DFT results

With PW91, we obtain for the (11-20) surface of InGaNSb in R3m (3.9 Å film) a surface energy of 0.26 J/m2.

Calculations on a (010)-oriented surface of TaAsO in P21/c (5.6 Å thick film) with r2SCAN meta-GGA yield a surface energy of 0.54 J/m2.

Calculations on a (100)-oriented surface of CuAl6 in C2/m (13.3 Å thick film) with DFT (PBE) yield a surface energy of 0.98 J/m2.

Calculations on a (100)-oriented surface of NdRh2Si2 in I4/mmm (8.0 Å thick film) with DFT (PBE) (remark: doubtful: it includes the strain energy of another functional's geometry) yield a surface energy of 1.85 J/m2.

Calculations on a (100)-oriented surface of V3B4 in Immm (4.4 Å thick film) with PET-MAD-S 1.6 (machine-learned potential) yield a surface energy of 4.03 J/m2.

Calculations on the (11-20) surface of TiNbN2 in P-6m2 (8.8 Å film) with DFT (PBEsol) (remark: doubtful: it includes the strain energy of another functional's geometry) yield a surface energy of 2.97 J/m2.

Calculations on a (001)-oriented surface of Hf2ZrC3 in Immm (14.7 Å thick film) with PET-OMat-S (machine-learned potential) yield a surface energy of 3.31 J/m2.

Calculations on the (11-20) surface of ScAlO3 in R-3 (5.0 Å film) with rigid-ion Morse (force field) yield a surface energy of 2.09 J/m2.